- amorphous Al₂O₃ surface with an OH density of 7.2 nm⁻², reaction O-H* + Ti(NMe2)4 → O-Ti(NMe2)3* + HNMe2 (Ti(NMe2)4 = tetrakis(dimethylamido)titanium), supercell area 1.11 nm², p_gas = 10 Pa: transition-state theory on optB88-vdW//r²SCAN+rVV10 (remark: r2SCAN+rVV10 missed its lab check on sticking probabilities; one patch of a glass that a learned potential made; other bonds change too; the slab has a lower form) log10 of net reaction events per site per second at 150 °C, disregarding competing reactions 4.2, log10 of net reaction events per site per second at 250 °C, disregarding competing reactions 4.2, log10 of net reaction events per site per second at 350 °C, disregarding competing reactions 3.5, log10 of net reaction events per site per second at 450 °C, disregarding competing reactions 2.2
- clean (111) facet of Cu, reaction [C8H17S]* + HfCl4 → Cl* + [C8H17S]HfCl3 at a full inhibitor layer of 1-octanethiol (bound by OctSH → C8H17S* + ½ H2; 6.1 per nm²), supercell area 1.48 nm², p_gas = 10 Pa: transition-state theory on optB88-vdW//r²SCAN+rVV10 (remark: not checked against measurements; from a constrained structure, not a true saddle; the final products' energy is unknown; with estimated vibrations) log10 of net reaction events per site per second at 150 °C, disregarding competing reactions -42.6, log10 of net reaction events per site per second at 250 °C, disregarding competing reactions -34.5, log10 of net reaction events per site per second at 350 °C, disregarding competing reactions -28.9
- amorphous HfO₂ surface with an OH density of 6.7 nm⁻², reaction PH2(tBu) → PH(tBu)* + H* (PH2(tBu) = (tert-butyl)phosphine), supercell area 1.19 nm², p_gas = 10 Pa: transition-state theory on r²SCAN+rVV10 (remark: this method missed its lab check on sticking probabilities; from a constrained structure, not a true saddle; one patch of a glass that a learned potential made; other bonds change too; the product can fall back, so it assumes a further step that takes 1 s; with estimated vibrations) log10 of net reaction events per site per second at 150 °C, disregarding competing reactions -23.0, log10 of net reaction events per site per second at 250 °C, disregarding competing reactions -21.3, log10 of net reaction events per site per second at 350 °C, disregarding competing reactions -20.1, log10 of net reaction events per site per second at 450 °C, disregarding competing reactions -19.2
- (110) face of silicon in which every outermost atom carries one hydrogen atom, reaction BuSH → SBu* + H* (by S-H scission, opening one of the surface's Si-Si bonds; BuSH = butanethiol), supercell area 1.25 nm², p_gas = 10 Pa: transition-state theory on ωB97M-V//r²SCAN+rVV10 (remark: r2SCAN+rVV10 missed its lab check on sticking probabilities; the product can fall back, so it assumes a further step that takes 1 s) log10 of net reaction events per site per second at 150 °C, disregarding competing reactions -17.2, log10 of net reaction events per site per second at 250 °C, disregarding competing reactions -14.1, log10 of net reaction events per site per second at 350 °C, disregarding competing reactions -12.0, log10 of net reaction events per site per second at 450 °C, disregarding competing reactions -11.2